DFT results

[HSE06 + SOC] half-Heusler VRuSb [F-43m]: undoped Seebeck coefficient at 600 K = 44 uV/K, undoped Seebeck coefficient at 900 K = 77 uV/K
[r2SCAN + SOC] SrCrNiAs2 [I-4m2]: Cr orbital moment for magnetization along the c axis = -0.008 Bohr magnetons, As orbital moment for magnetization along the c axis = 0.003 Bohr magnetons, m_orb(Cr) for M ∥ a = 0.000 Bohr magnetons, m_orb(As) for M ∥ a = 0.005 Bohr magnetons